[B3LYP-D4/C-PCM] first intermediate in the cleavage of the Si–Ge bond of the SiGe cluster model SiH3-GeH3 by NH2O⁻ in water, 3 further explicit waters, etchant at 1 mol/L, associative path; at this point: adduct: Si-Ge distance (bond to the leaving group) = 2.552 Å, Si-O distance (new bond) = 1.868 Å, angle between the new bond and the bond to the leaving group = 177 degrees
[B3LYP-D4/C-PCM] intermediate 2 for H3PO4-aided hydrolysis of the Si–Ge bond of Si(OH)3–GeH3, a cluster model of SiGe, in water, 3 further explicit waters, etchant at 1 mol/L, associative path; at this point: with the bond broken and a new group on the center: Si-Ge distance (bond to the leaving group) = 4.154 Å
[B3LYP-D4/C-PCM] third transition state for neutral hydrolysis of the Si-Ge bond of Si(OH)3-Ge(SiH3)3, a cluster model of SiGe, in pure water, 3 further explicit waters, in pure water, associative path; at this point: H transfer: Si-Ge distance (bond to the leaving group) = 4.759 Å, magnitude of the imaginary frequency = 1154 cm-1
[B3LYP-D4/C-PCM] first transition state in the aqueous cleavage of the Si-Ge bond of Si(OH)2-Ge on an edge of a ten-atom cage cut from silicon and capped with H, as on a (100) face, with Si elsewhere (a cluster model of SiGe) by F⁻, 3 further explicit waters, etchant at 1 mol/L, associative path; at this point: Si-F forms: Si-Ge distance (bond to the leaving group) = 2.440 Å, magnitude of the imaginary frequency = 147 cm-1, Si-F distance (forming bond) = 2.267 Å, angle between the forming bond and the bond to the leaving group = 174 degrees